Calculated properties

Ga2AsP(110)–NiSi2 interface / r2SCAN with HSE06 band edges (remark: this method failed a lab check: a barrier's change between two contacts on one III–V crystal; this method failed a lab check: a barrier's change between two nitrides or other such compounds on Si or Ge) / electron barrier 1.08 eV / hole barrier 0.732 eV
1T-TaS2–single-layer ZrNCl interface / r2SCAN+rVV10 with HSE06 band edges (remark: this method failed a lab check: a barrier's change between two contacts, against spectra) / electron barrier 0.667 eV / hole barrier 2.21 eV
trigonal ZrS2(0001) with a fcc Al(111) overlayer / r2SCAN+rVV10 with HSE06 band edges (remark: this method failed a lab check: a barrier's change between two metals on one substrate) / electron barrier 0.232 eV / hole barrier 1.44 eV
R-3m CdCN2(01-12) on P6322 BaAl2O4(0001) / r2SCAN+rVV10 with HSE06 band edges / valence offset (film less substrate) 1.77 eV / conduction offset (film less substrate) -0.268 eV